| Crystal | Space group | System | Functional | Result | measured |
|---|---|---|---|---|---|
| stannic oxide | P3221, No. 154 | - | PBEsol | min. optical phonon freq. at Γ (imag. as negative) 96.28 1/cm; relative permittivity ε_r (electronic contribution, averaged over directions) 3.970; direction-averaged n(0) 1.993 | SnO2 (P42/mnm): refractive index = 2 (at 589 nm); SnO2 (rutile, P42/mnm): electronic permittivity = 4 (directional average) |
| tetragonal LaOBiS2 | - | - | r2SCAN+rVV10 | min. optical phonon freq. at Γ (imag. as negative) -78.78 1/cm | - |
| Sn2GeSi | P3m1, No. 156 | at 1.5 GPa | GFN1-xTB (tight binding) | min. optical phonon freq. at Γ (imag. as negative) 15.87 1/cm | - |
| Al4PAs3 | I-42m, No. 121 | - | MACE-MPA-0 (machine-learned potential) | min. optical phonon freq. at Γ (imag. as negative) 110.8 1/cm | - |
| greenockite (cadmium(II) sulfide) | - | +1.2% biaxial strain in the (0001) plane | PBEsol | min. optical phonon freq. at Γ (imag. as negative) 44.41 1/cm | - |
| lead zirconium hafnium oxide (Pb2ZrHfO6) | Amm2, No. 38 | - | MACE-MPA-0 (machine-learned potential) | min. optical phonon freq. at Γ (imag. as negative) -62.79 1/cm | - |
| TiRuIrAl intermetallic | P4mm, No. 99 | +1% uniaxial strain along [110] | PBEsol | min. optical phonon freq. at Γ (imag. as negative) 140.8 1/cm | - |
| stannous oxide | - | sheet, +2.4% uniaxial strain along a shortest lattice vector | PET-OMAD-S (machine-learned potential) | min. optical phonon freq. at Γ (imag. as negative) 108.0 1/cm | - |
| AuInAl | F-43m | - | PBE | min. optical phonon freq. at Γ (imag. as negative) 138.4 1/cm | - |
| L10 AuAg | P4/mmm | -3% uniaxial strain along [100] | PBE+D3(BJ) | min. optical phonon freq. at Γ (imag. as negative) 94.53 1/cm | - |
| yttrium scandium indium nitride (YSc2InN4) | I-4m2, No. 119 | +1.5% biaxial strain in the (001) plane, other dimensions held | PBEsol | min. optical phonon freq. at Γ (imag. as negative) 96.23 1/cm | - |
| FePI | Pmn21, No. 31 | +2% uniaxial strain along [010], other dimensions held | PBEsol | min. optical phonon freq. at Γ (imag. as negative) 106.6 1/cm | - |
| Hg2SSe | P3m1, No. 156 | - | PET-OMat-S (machine-learned potential) | min. optical phonon freq. at Γ (imag. as negative) 23.81 1/cm | - |
| cobalt molybdenum vanadium arsenide (Co2MoVAs4) | P-6m2, No. 187 | - | PET-OMat-S (machine-learned potential) | min. optical phonon freq. at Γ (imag. as negative) 92.22 1/cm | - |
| In3AlN4 | Cm | - | PET-OMat-S (machine-learned potential) | min. optical phonon freq. at Γ (imag. as negative) 90.44 1/cm | - |
| zinc germanium nitride | R3m, No. 160 | -1.6% biaxial strain in the (0001) plane | PET-OMAD-S (machine-learned potential) | min. optical phonon freq. at Γ (imag. as negative) 110.8 1/cm | - |